First-principles data

Al₂S₃ in Pbcn, No. 60, with the lattice vectors of Ga₂S₃; HSE06; computed band gap: 3.6 eV; vs observed: unstrained Al2S3 (P61): band gap = 4.1 eV
NaZnAsO4 in I-4, +2% uniaxial strain along [100], other dimensions held; PBEsol; strain-induced change in total energy: 1.231 meV atom⁻¹; axial stress under uniaxial loading (tensile positive): 1.362 GPa